First-principles data

With r2SCAN+rVV10, we obtain for triclinic C26H24N2O6 (space group P-1) a mean Bader charge (C) of 0.17 e, a mean Bader charge (H) of 0.13 e, a mean Bader charge (O) of -1.02 e and a mean Bader charge (N) of -0.71 e.

With r²SCAN, we obtain for tetragonal Au4BiGeSn2 (space group I4/mmm) a permittivity at 633 nm (ε1) of -29 and a permittivity at 633 nm (ε2) of 23.

With r²SCAN, we obtain for Ca2AlRuO6 (space group P4/mmm) an electron mass (in the ab plane) of 3.4 m_e and an electron mass (along c) of 0.97 m_e.

With r²SCAN, we obtain for orthorhombic Hf2NZn (space group Cmcm) a permittivity at 633 nm (ε1) of 3.7 and a permittivity at 633 nm (ε2) of 22.

With r²SCAN, we obtain for orthorhombic CrGe6Ti2 (space group C222) a largest spin moment within a sphere of 2.66 μB.

With r²SCAN, we obtain for orthorhombic B2GeRh5 (space group Immm) an elastic constant (C11) of 262 GPa, an elastic constant (C12) of 158 GPa, an elastic constant (C13) of 234 GPa, an elastic constant (C22) of 472 GPa, an elastic constant (C23) of 154 GPa and an elastic constant (C33) of 298 GPa.

Calculations on rhombohedral Cu3Li2O8Sb (space group R-3) with r²SCAN yield a formation energy of -1.22 eV/atom.

With r²SCAN, we obtain for LiAgPdF6 (space group P-31c) an energy above hull of 1 meV/atom, a cohesive energy of 3.40 eV/atom and a density of 4.73 g/cm³.

With r²SCAN, we obtain for hexagonal Cu2In3La (space group P6/mmm) an elastic constant (C11) of 123 GPa, an elastic constant (C12) of 53.1 GPa, an elastic constant (C13) of 51.9 GPa, an elastic constant (C33) of 140 GPa and an elastic constant (C44) of 47.0 GPa.

Calculations on Rb3CeSc2Se6 (space group C2/m) with r2SCAN+rVV10 shifted to the HSE06 gap yield a refractive index at long wavelengths of 2.13, an electronic permittivity of 4.53, a refractive index at 589 nm of 2.20, a birefringence at long wavelengths of 0.103, a birefringence at 589 nm of 0.124 and an onset of direct absorption at 1 per μm of 3.07 eV.

With r2SCAN+rVV10, we obtain for Cs4CdBi2 (space group R-3m) a mean Bader charge (Cs) of 0.69 e, a mean Bader charge (Cd) of -0.18 e and a mean Bader charge (Bi) of -1.29 e.

Calculations on orthorhombic CoTiZn2 (space group Pmmn) with r²SCAN yield an elastic constant (C11) of 269 GPa, an elastic constant (C12) of 73.4 GPa, an elastic constant (C13) of 73.5 GPa, an elastic constant (C22) of 192 GPa, an elastic constant (C23) of 107 GPa and an elastic constant (C33) of 196 GPa.

Calculations on GdYAl6 (space group P-6m2) with r²SCAN yield a mean Bader basin volume (Gd) of 18.9 Å³, a mean Bader basin volume (Y) of 16.6 Å³ and a mean Bader basin volume (Al) of 20.4 Å³.

Calculations on monoclinic CrF6Fr (space group C2/m) with r2SCAN+U yield a magnetic moment of 0.12 μB/atom.

With r2SCAN+rVV10, we obtain for monoclinic C18H14Te (space group C2/c) an electrons per atom (filled shells, C 2p) of 3.1, a band centre from the valence band top (filled shells, C 2p) of -5.59 eV, an electrons per atom (filled shells, H 1s) of 0.7, a band centre from the valence band top (filled shells, H 1s) of -6.06 eV, an electrons per atom (filled shells, Te 5s) of 1.7 and a band centre from the valence band top (filled shells, Te 5s) of -10.66 eV.

With r2SCAN+rVV10, we obtain for C6H10CuN2O6S (space group P-1) a formation energy of -0.56 eV/atom.